compound; space group; system; functional; remark; result
HfO2; R-3; interstitial He; r2SCAN; in a cell of 18 atoms; "binding energy of a single interstitial He atom -0.43 eV; ΔV_rel(He_i) 4.0 Å³"
Sc4Hf4C6Bi; P2/m, No. 10; He at an interstitial site; r2SCAN; -; "binding energy of a single interstitial He atom -0.42 eV; ΔV_rel(He_i) 2.2 Å³; M_tot(host cell + one He atom) − M_tot(host cell) 0.00 Bohr magnetons"